First-principles data

According to r²SCAN+rVV10, cubic CdS(110) grown on CaPtO₃(110) has a work of separation (WoS) of 1.12 J m-2, a shortest nearest-neighbour distance across the interface of 2.13 Å and an interface dipole Δ of -0.427 eV.
According to r²SCAN+rVV10, Immm RbO(011) on F-43m AlP(100) has a work of separation (WoS) of 0.576 J m-2, a shortest nearest-neighbour distance across the interface of 1.76 Å and an interface dipole Δ of -2.34 eV.
According to r²SCAN+rVV10, F-43m GaN(100) on Pm-3m RbCaF3(100), fit 2 has a work of separation (WoS) of 1.99 J m-2, a shortest nearest-neighbour distance across the interface of 2.00 Å and an interface dipole Δ of 2.50 eV.
At the r²SCAN+rVV10 level, Fd-3m LaRh2(110) on F-43m CdTe(110) (remark: this method failed a lab check: work of separation) shows a work of separation (WoS) of 1.77 J m-2.
According to r²SCAN with hybrid band edges, a-Al₀.₇Ta₀.₃O₁.₈ on GaN (remark: a learned potential made the glass; this method failed a lab check: barrier for electrons) has a conduction-edge offset (barrier for electrons) of 2.19 eV.
At the r²SCAN+rVV10 level, Fm-3m NaF(100) on Fm-3m CaTe(100) shows a work of separation (WoS) of 0.517 J m-2, a shortest nearest-neighbour distance across the interface of 2.38 Å and an interface dipole Δ of -1.97 eV.
According to r²SCAN+rVV10, CaF₂(111) grown on KBr(100) has a work of separation (WoS) of 0.236 J m-2, a shortest nearest-neighbour distance across the interface of 2.83 Å and an interface dipole Δ of 0.423 eV.
According to r²SCAN+rVV10, TaB₂(101̄2) grown on Cu₂ZnSiS₄(110) has a shortest nearest-neighbour distance across the interface of 2.03 Å and an interface dipole Δ of -0.912 eV.
At the r²SCAN+rVV10 level, Dy(101̄0) grown on Ba₂ZrO₄(001) (remark: this method failed a lab check: work of separation) shows a work of separation (WoS) of 1.27 J m-2.
According to r²SCAN, a stack with a mixed oxide of germanium (50%) and promethium (50%) between amorphous SiO₂ and amorphous HfO₂ (remark: a learned potential made the glass) has a threshold-voltage change (ΔVTH) of -0.233 V, an increase in stack thickness of 2.65 Å and an energy per cation relative to the crystalline oxide of -0.118 eV.
According to r²SCAN+rVV10 with HSE06 band edges, P63/mmc Ti2AlN(0001) on P-6m2 InSe(0001) (remark: this method failed a lab check: a barrier's change between two metals on one substrate) has a barrier height ΦBn of 0.588 eV and a barrier height ΦBp of 0.513 eV.
According to r²SCAN+rVV10, Ba₂PbO₄(001) grown on BaZrO₃(100), coincidence cell 2 has a work of separation (WoS) of 0.992 J m-2, a shortest nearest-neighbour distance across the interface of 2.08 Å and an interface dipole Δ of -2.02 eV.
According to r²SCAN+rVV10, ScRh₃(111) grown on Zr(0001) has a work of separation (WoS) of 4.91 J m-2, a shortest nearest-neighbour distance across the interface of 2.63 Å and a work function difference (ScRh₃ minus Zr) of -0.0869 eV.
At the r²SCAN+rVV10 level, Au(111) grown on TlAlF₄(001) (remark: this method failed a lab check: work of separation) shows a work of separation (WoS) of 0.443 J m-2.
At the r²SCAN+rVV10 level, Bi₄Se₃(0001) grown on cubic LaAlO₃(110) shows a shortest nearest-neighbour distance across the interface of 3.14 Å and an interface dipole Δ of -0.0737 eV.
According to r²SCAN+rVV10 with HSE06 band edges, monolayer InOBr stacked on monolayer Bi₂Te₂Se has a conduction band offset ΔEc (positive if lower in Bi₂Te₂Se) of 0.684 eV.